r2SCAN+rVV10 predicts that SrNiH6(11-20) surface in R-3m, rhombohedral (thickness t = 9.3 Å) has an IP of 5.88 eV.
HSE06 gives a La atom occupying a U lattice site (La_U) in UReB3 in P63/mmc, hexagonal (substitution level 1/6) (remark: doubtful: it includes the strain energy of another functional's geometry) a substitutional energy of 1.75 eV.